{"formula": "Sc2Mn3Ru", "sg": "P63/mmc", "xc": "r2SCAN meta-GGA", "principal component of the electric field gradient at the scandium site [×10²¹ V/m²]": -0.38, "asymmetry parameter η of the Sc EFG tensor": 0.11, "magnitude of C_Q(Sc) [MHz]": 2.04, "maximum scandium nuclear quadrupole resonance (NQR) frequency [MHz]": 0.437, "principal component of the electric field gradient at the manganese site [×10²¹ V/m²]": -3.70, "asymmetry parameter η of the Mn EFG tensor": 0.78}
{"formula": "hexagonal CaRh₆Ge₄", "sg": "P6̄m2, #187", "xc": "r2SCAN meta-GGA", "principal component of the electric field gradient at the calcium site [×10²¹ V/m²]": -1.27, "asymmetry parameter η of the Ca EFG tensor": 0.00, "magnitude of C_Q(Ca) [MHz]": 1.26, "maximum calcium nuclear quadrupole resonance (NQR) frequency [MHz]": 0.269}